DFT results

formula & symmetry & system & functional & remark & computed energy band gap [eV] & experimental value \\
\hline
SnSe & - & 2D slab, +2% biaxial strain in its plane & PW91 & - & 1.17 & - \\
Zn2TiSnO6 & R3 & - & DFT (PBE) & - & 2.60 & - \\
trigonal InY2AlN4 & P3m1 & - & GW (G0W0 from PBE) & - & 1.84 & - \\
KScHf2O6 & Amm2 & at 15 GPa & rSCAN & - & 4.07 & - \\
orthorhombic ordered Ge0.25Si0.75 & Pmm2 & at 2 GPa & DFT-LDA & - & 0.31 & - \\
monoclinic Ru3Al4 & Cm & on the lattice of Co3Al4 & DFT (PBE) & - & 0.00 & - \\
1T-HfSe2 & P-3m1 & - & HSE06@PBE & - & 1.01 & band gap = 1.1 eV \\
rhombohedral BiGaO3 & R-3c & - & HSE06@PBE & - & 3.68 & - \\
trigonal ordered AlSe0.75S0.25 & P3m1 & -1.5% biaxial strain in the (0001) plane & GW (G0W0 from PBE) & - & 2.19 & - \\
Tl2Te5 & I4/m & - & AM05 & doubtful: the gap is so narrow that the bands may be crossed or inverted & 0.12 & - \\
trigonal Co3Ni4Ge4 & P3m1 & +1% biaxial strain in the (11-20) plane & DFT (PBEsol) & - & 0.00 & - \\
WMoSe2Te2 & P-6m2 & -1.5% biaxial strain in the (0001) plane & DFT-LDA & - & 0.47 & - \\